Simulation summary

PBEsol on r2SCAN+rVV10 geometries gives a free-standing (011) slab of monoclinic (P21/c) HfO2 with 8 cation layers (1 NH3 adsorbed on each surface per 37 Å² cell) (remark: not checked against measurements; sensitive to the arrangement of H) a magnitude of the difference between its faces' vacuum levels of 0.01 eV.
r2SCAN+rVV10 on rescaled rev-vdW-DF2 geometries gives Al-substituted Ru(0001) (one host atom replaced in the top layer) (remark: the same calculation in rev-vdW-DF2 missed its lab check on pure metals) a substitution energy (Al taken from solid Al, Ru returned to solid Ru) of -1.82 eV and a segregation energy (from the like site 4.2 Å deep, negative if this site is favored) of -1.18 eV.
GGA-PBEsol gives Cu3Au-type Ir3V (remark: not checked against measurements) a product ρλ of resistivity and mean free path (constant mean free path) of 10.2 ×10⁻¹⁶ Ω m².
PBE0-D3(BJ)/SMD//B3LYP-D4 predicts that aqueous-phase scission of the indium–oxygen bond in InF2(H2O)-OIn(OH)2(H2O) (a molecular model for In2O3) by the HF2⁻ ion (extra explicit waters: 3, etchant: 1 M, path: new group binds to the metal first) (remark: this method missed its lab check; includes the metal's uptake of water; the metal may hold too few waters; forms with a further bridge, which can be much lower, were left out) has a Gibbs energy of the product complex relative to the separated reactants (25 °C) of -47.4 kJ/mol.
rev-vdW-DF2 gives adsorbed MoO2Cl2 + adsorbed H → adsorbed MoO2Cl + adsorbed HCl on Si-terminated tetragonal MoSi2(112) (remark: this method missed its lab check; a lower path, on which other bonds change too, may exist; only an estimate, as no saddle converged) an activation barrier from the separately adsorbed reactants of 2.20 eV.
ωB97M(2)//PBE0-D3(BJ) predicts that the gas-phase reaction SbMe2(OMe) → SbMe2 + OMe (remark: not checked against measurements) has a bond dissociation enthalpy at 298 K of 295.5 kJ/mol.
r²SCAN predicts that the cubic stacking inclusion, four layers thick, on (0001) in AlN (space group #186) (both boundaries taken together) (remark: not checked against measurements) has a fault energy of 423 mJ/m² and a fault energy before relaxation of 453 mJ/m².
r²SCAN gives C at an interstitial site in the Σ3(111)[1-10] symmetric tilt grain boundary of bcc Mo (uniaxial tensile strain along the GB normal at 0 K with fixed transverse dimensions, one carbon atom per 0.17 nm² of GB, bicrystal of 30 sites, 4.5 Å wide at its narrowest, 14 Å between GBs, strain measured from the undoped bicrystal's length) a distance between the C-Mo neighbours that the load stretches most (at 0% strain) of 2.12 Å and a radius of the largest void, to the nearest nucleus (at 0% strain) of 2.0 Å.